First-principles data

Formula & Symmetry & System & Theory & Remark & Result & experiment \\
\hline
scheelite-type yttrium arsenate (0 0 1) surface & - & thickness t = 5.6 Å & vdW-DF & - & calculated band gap 3.90 eV & - \\
AuCuSn$_2$ (0 0 1) surface & Pnnm & thickness t = 6.5 Å & PBE & - & DOS within ~0.2 eV of E$_F$ 0.707 states/eV per atom & - \\
HfSSe & P2/m & neutral hafnium self-interstitial (Hf$_{\mathrm{i}}$), calculated in a cell of 24 atoms & PBE+D3(BJ) & - & largest displacement magnitude among host-lattice atoms 0.113 Å & - \\
HgZn$_2$Sn$_3$P$_6$ & P-4m2 & tin-site gallium (GaSn) (site 2 of 2), 1 of 6 replaced & PBEsol & doubtful & net spin magnetic moment per cell 0.000 μ_B; highest spin magnetic moment among all atomic sites 0.000 μ_B & - \\
Cs$_2$BrI (1 1 0) surface & P4/mmm & thickness t = 9.3 Å & PBE & doubtful: it includes the strain energy of another functional's geometry & γ$_{surf}$ 0.12 J/m2 & - \\
Fe3P & I-4 & neutral Fe vacancy (next to 10 Fe and 4 P), 32-atom cell, Fe-rich & PET-OMat-S (machine-learned potential) & - & E$_{form}$ 0.99 eV & - \\
Hg$_2$ZnSTe$_2$ (0 1 0) surface & Imm2 & thickness t = 6.6 Å & SevenNet-0 (machine-learned potential) & - & γ$_{surf}$ 0.15 J/m2 & - \\
Tl$_3$NSe$_2$S & Cm & - & PBE & - & formation energy from the elements 0.09 eV/atom & - \\
K$_2$Na$_2$Pb$_2$P$_3$N & Fmm2 & - & PET-MAD-S 1.6 (machine-learned potential) & - & max. Γ phonon freq. (computed cell) 350.9 1/cm & - \\
theta-alumina (0 0 1) surface & C2/m & thickness t = 16.5 Å & PBE & - & electron affinity χ 3.80 eV & Al2O3 (phase not stated): electron affinity 1.35 eV \\
PtPd$_2$ & P-3m1 & platinum-site gallium (GaPt), 1 of 9 replaced & PBE & doubtful: it includes the strain energy of another functional's geometry & ΔE$_{sub}$ -1.64 eV & - \\
InAlBN$_3$ & Cm & neutral indium-on-aluminum antisite (InAl) (site 1 of 2), 36-atom cell, μ$_i$ = μ$_i$(pure element) & PET-OMat-S (machine-learned potential) & - & E$_{form}$ 3.77 eV & - \\
InGa$_2$Al$_3$As$_6$ & P1 & arsenic-site antimony (SbAs) (site 4 of 6), 1 of 12 replaced & PBE0@PBE & - & calculated widest DOS gap near the Fermi level E$_F$ 1.860 eV; calculated electronic gap between occupied and empty levels 1.860 eV & - \\
YVO$_4$ (yttrium orthovanadate) & I4$_1$/amd & - & PBEsol & - & calculated band gap 2.88 eV & band gap 3.5 eV (host of activated phosphor) \\
La8O8TeSSe2 & C2/m & - & SevenNet-0 (machine-learned potential) & - & formation energy from the elements -3.10 eV/atom & - \\
ZnCd$_3$S$_4$ & P-43m & neutral zinc vacancy (VZn), calculated in a cell of 32 atoms & PBEsol & doubtful: the moment doesn't fit the electron count, so bands are partly filled on this k-mesh & calculated widest DOS gap near the Fermi level E$_F$ 1.302 eV; calculated electronic gap between occupied and empty levels 0.000 eV & - \\
MgZn$_3$O$_4$ (11-20) surface & P3m1 & thickness t = 4.9 Å & PBE & - & γ$_{surf}$ 1.03 J/m2 & - \\
TiNi$_2$AuZn$_2$ & P4mm & - & PET-OMat-S (machine-learned potential) & - & C$_{11}$ 138.4 GPa; C$_{12}$ 140.2 GPa; C$_{13}$ 127.5 GPa; C$_{33}$ 155.3 GPa; C$_{44}$ 71.66 GPa & - \\
Na$_3$Li$_3$ZnGa$_2$ & Cm & - & AM05 & - & DOS within ~0.4 eV of E$_F$ 0.403 states/eV per atom & - \\
Heusler MnCo$_2$Si (1 1 0) surface & - & thickness t = 7.9 Å & PBE & - & work function 4.57 eV & - \\
InGaN$_2$ (11-20) surface & P3m1 & thickness t = 8.4 Å & LDA & doubtful: it includes the strain energy of another functional's geometry & γ$_{surf}$ 1.54 J/m2 & - \\
Ge2Si & P3m1 & Al substituting for Si (site 1 of 2), under +4.5% of biaxial strain in the (0001) plane ({111} on the underlying cubic axes), 1 in 8 & LDA & doubtful: it includes the strain energy of another functional's geometry & ΔE$_{sub}$ 0.23 eV & - \\
Al$_2$AsP (11-20) surface & P3m1 & thickness t = 9.9 Å & HSE06@PBE & - & calculated band gap 2.35 eV & - \\
NbWMo$_2$Se$_8$ & P-6m2 & - & GFN1-xTB (tight binding) & doubtful: it relaxed to a cell whose proportions differ from the given one's by over 8% & DOS within ~0.4 eV of E$_F$ 0.338 states/eV per atom & - \\
NiZnSn$_2$ (10-10) surface & P-3m1 & thickness t = 3.6 Å & PBE & - & work function 4.24 eV & - \\
SnSSe & P-3m1 & sheet, 2 layers & LDA & doubtful & ionization potential (IP) 6.40 eV & - \\
Hf$_2$Ti$_6$CN$_7$ & I4/mmm & neutral nitrogen vacancy (VN) (site 1 of 3), calculated in a cell of 32 atoms & PBEsol & - & DOS within ~0.4 eV of E$_F$ 0.382 states/eV per atom & - \\
TiGeO$_4$ & Cmmm & - & r²SCAN & - & calculated band gap 1.72 eV & - \\
LaIn3 & Pm-3m & (111) surface, 10.8 Å film & PBE & - & calculated band gap 0.00 eV & bulk LaIn3 (AuCu3 type, Pm-3m): band gap 0 eV (a metal, no gap) \\
α-CdSO4 & Pmn21 & In substituting for Cd, 1 in 4 & LDA & doubtful & net spin magnetic moment per cell 0.000 μ_B; highest spin magnetic moment among all atomic sites 0.000 μ_B & - \\
AuIn & P4/mmm & (110) surface, 13.4 Å film & PBE+rVV10L & - & work function 4.37 eV & - \\
LiAg & - & slab cut parallel to the (110) plane, ca. 11 Å thick, outermost lithium exchanged for zinc & PBEsol & - & DOS within ~0.2 eV of E$_F$ 0.354 states/eV per atom & - \\